Calculated properties

layered perovskite Sr2VO4 (-1.5% biaxial strain in the (001) plane) was studied in r2SCAN meta-GGA, where its net spin moment equals 0.14 μB per atom.
Within PBEsol+SOC, Ag2RuBr6 (R-3) is found to have a net spin moment of 0.20 μB per atom.